formula	case	theory	remark	result
Ti(CH3)Cl3 adsorbate on Al-terminated Al3Ti(110) bearing 17.1 H atoms nm⁻²	lateral cell area: 1.4 nm²	rev-vdW-DF2	the search may have missed a lower arrangement of the layer	d_min(Cl–Al), adsorbate Cl to surface Al 2.36 angstrom; Ti-C bond length of the adsorbed species 2.07 angstrom; C-H bond length of the adsorbed species 1.10 angstrom; longest intra-adsorbate Ti-Cl bond length 2.45 angstrom
atomic Cl adsorbed on Al/Ru-terminated RuAl(110)	-	rev-vdW-DF2	-	d_min(Cl–Al), adsorbate Cl to surface Al 2.45 angstrom; d_min(Cl–Ru), adsorbate Cl to surface Ru 2.48 angstrom